{"compound": "bulk ZnSe (F-43m) in which 3.12% of the zinc sites are occupied by gallium (impurity density 6.9×10²⁰ cm⁻³)", "system": "periodic array of neutral dopants, at the undoped r2SCAN lattice, no spin-orbit coupling", "method": "r²SCAN", "remark": "not checked against measurements; its carriers are neither clearly free nor bound", "mean energy of the majority-spin Ga s level in the conduction band (above the valence band edge) [eV]": 2.15, "bottom of the majority-spin Ga s level in the conduction band (above the valence band edge) [eV]": 1.99, "top of the majority-spin Ga s level in the conduction band (above the valence band edge) [eV]": 2.22, "filling of the majority-spin Ga s level in the conduction band [%]": 88, "share on Ga of the majority-spin Ga s level in the conduction band [%]": 34}
{"compound": "V_SiH_2 complex near the SiO2/Si0.75Ge0.25(001) interface with the Si0.75Ge0.25 strained to Si", "system": "3.5 Å into the Si0.75Ge0.25 from interface 1", "method": "r²SCAN", "remark": "one site in one model; a nearby site is lower; a lower state of another sort isn't counted; not checked against measurements", "energy released on binding 2 free H atoms at constant charge -2 [eV]": 5.83, "Eb(2 H), free-atom reference, positive if bound, EF at EC(Si0.75Ge0.25) [eV]": 5.99}
{"compound": "pristine Mo(110) slab", "system": "gain peak (mostly the antisymmetric C-H stretch of CH3 bonded to N) in the infrared difference spectrum (after less before, reacting groups only, field normal to the surface, 20 cm-1 line width) of the step NMe2* → MeN=CH2* + H* (earlier: NMe2 is adsorbed alone), 1.1 nm² cell", "method": "r2SCAN+rVV10", "remark": "not checked against measurements; the product may have lower forms", "IR intensity gain per cell, expressed as a single line of equal peak height [km/mol]": 4.4}
{"compound": "low-cristobalite SiO2(101) (single-silanol coverage: 4.9 nm⁻²)", "system": "band of the umbrella of CH3 bonded to Si (3 modes per cell) at the reacting site before the step O-SiMe3* + AlMe3 → O-AlMe2* + SiMe4 (earlier: SiMe3(NMe2) binds at O-H and loses NMe2 as HNMe2), 1.6 nm² cell", "method": "PBEsol", "remark": "not checked against measurements", "IR intensity per cell from the dynamic dipole normal to the surface [km/mol]": 20}
{"compound": "added Ag atom in a-InGaZnO4", "system": "charge +2, Fermi level at mid-gap, mean over cells' lowest sites", "method": "DD-PBE0 on r2SCAN geometries", "remark": "not checked against measurements; a learned potential made the glass", "solution energy relative to a free Ag atom [eV]": -2.06}
{"compound": "[Cr(C4H3O6)(H2O)3]⁰(aq)", "system": "octahedral, quartet, ligand bound by 1 alcohol O and 2 carboxyl O, protonated at alcohol O; ligand, in any protonation state: L-tartrate", "method": "ωB97M-V/SMD//B3LYP-D4 with no outer waters", "HOMO energy [eV]": -9.313, "LUMO energy level (E_LUMO, potentially a diffuse state) [eV]": 0.547, "gas-to-solution transfer energy (continuum solvent model) [kJ mol⁻¹]": -276.3, "electric dipole moment (μ) [D]": 23.29}
{"compound": "AlSb", "space_group": "F-43m", "system": "coherent twin boundary on (111), a rotation twin", "method": "r²SCAN", "remark": "not checked against measurements", "fault energy per unit area [mJ/m²]": 13.2, "unrelaxed fault energy [mJ/m²]": 13.7}
{"compound": "RhAl", "space_group": "Pm-3m", "system": "vacancy-mediated migration of manganese, on Al's site, paired with a vacancy of Al", "method": "optB86b-vdW on r2SCAN geometries", "remark": "the same calculation in r2SCAN missed its lab check", "Ea for diffusion at constant cv [eV]": 2.61}
{"compound": "ZrSiO4", "space_group": "I41/amd", "system": "F on O's site next to F on O's site, charge +1, spin 1/2, about C2 symmetry, nucleus: O with 1 Si at 1.61 Å and 2 Zr at 2.14 to 2.20 Å, 2.14 Å from the atom with the most spin, mean of 2 alike", "method": "HSE06", "remark": "this charge is never the stable one", "isotropic hyperfine interaction with the oxygen-17 nucleus [MHz]": 6.17, "A_dip(¹⁷O) (A∥ = A_iso + 2A_dip) [MHz]": -3.01, "spin density integrated over the atom's Voronoi cell [electrons]": 0.047, "integrated s spin density inside the atomic PAW sphere [electrons]": -0.001, "local p-channel spin population (PAW-sphere projection) [electrons]": 0.006}
{"compound": "C at an interstitial site near the interface between (0001)-oriented 4H-SiC and its Al2O3 overlayer", "system": "4.4 Å into the 4H-SiC from interface 1, the Si face, (0001), of 4H-SiC against Al2O3, bonded to 1 C + 2 Si at charge +2, bonded to 1 C + 3 Si at charge -2", "method": "HSE06", "remark": "one site in one model; this method missed its lab check", "C-13 Fermi-contact coupling constant of the atom with the highest spin density, charge state -1 [MHz]": 31.9}
{"compound": "non-crystalline SrTiO3", "system": "reaction Sr-O + NH3 → Sr-NH2 + H-O of one molecule with one Sr-O bond, at one 2.54 Å bond picked for a low transition state, with the attacked Sr bonded to 6 O, and the leaving O to 1 Ti and 3 Sr at angles of 98°, 109° and 133° to the bond", "method": "r2SCAN+rVV10", "remark": "this method missed its lab check on reaction energies; a learned potential made the glass; other bonds change too; the search is unsure in glasses with a metal; the attacked bond doesn't fully break", "overall reaction energy from the free gas molecule and guest-free glass to the product (negative if downhill) [eV]": 0.08}
{"compound": "polar orthorhombic (Pca21) Hf0.5Zr0.5O2 with Sc on 12.5% of the cation sites and compensating vacancies on 3.12% of the O sites", "system": "(111) film at -2% biaxial strain, one quasi-random Hf14Zr14Sc4O62 cell, uniform polarization reversal through the tetragonal structure", "method": "r²SCAN", "remark": "the same calculation in r2SCAN+rVV10 missed its lab check; the polar phase is strongly distorted; real films switch at far lower fields", "ideal coercive field from the steepest point of the switching energy profile, forward [MV/cm]": 4.2, "intrinsic coercive field from max. dE/dP along the path, backward switching [MV/cm]": 3.5}